Computed values

r2SCAN+rVV10 predicts that a film of Pt (001) on CaTiO3 (100) has an interface distance d_int of 1.87 Å.

r2SCAN+rVV10 gives a film of Ta (110) on Al-terminated LiAlO2 (101) an interface distance d_int of 1.94 Å.

r2SCAN+rVV10 gives Pb(111) on NbN(110) (rock salt structure) an interface distance d_int of 2.47 Å.

r2SCAN+rVV10 predicts that V(110) on MgF2(101) (rutile structure) has an interface distance d_int of 1.88 Å.

r2SCAN+rVV10 predicts that a film of Ti (0001) on LiF (001) has an interface distance d_int of 2.44 Å.

r2SCAN+rVV10 gives Cr(110) on YAlO3(001) (orthorhombic perovskite structure) an interface distance d_int of 1.63 Å.

r2SCAN+rVV10 gives a film of Sc (0001) on LaScO3 (100) an interface distance d_int of 1.33 Å.

r2SCAN+rVV10 predicts that a film of Mo (110) on CaWO4 (001) has an interface distance d_int of 1.69 Å.

r2SCAN+rVV10 gives a film of W (110) on ZnWO4 (010) an interface distance d_int of 1.65 Å.

r2SCAN+rVV10 predicts that a film of Au (001) on Sr-terminated SrZrO3 (101) has an interface distance d_int of 2.60 Å.

r2SCAN+rVV10 gives a film of Be (0001) on BeO (11−20) an interface distance d_int of 2.25 Å.

r2SCAN+rVV10 predicts that a film of Nb (110) on MgF2 (110) has an interface distance d_int of 2.13 Å.